monoclinic NaPdO$_{5}$As in C2/c, monoclinic was studied in DFT-r2SCAN, where its free-carrier plasma frequency equals 0.85 eV, its Fermi-surface rms average of v$_{F}$ equals 1.27 ×10⁵ m/s, its resistivity–mean free path product (ρλ) equals 91.8 ×10⁻¹⁶ Ω m², its lowest plasma frequency ω$_{p}$ equals 0.78 eV, its maximum Drude plasma frequency equals 0.96 eV and its ρλ along the most favorable axis equals 74.7 ×10⁻¹⁶ Ω m².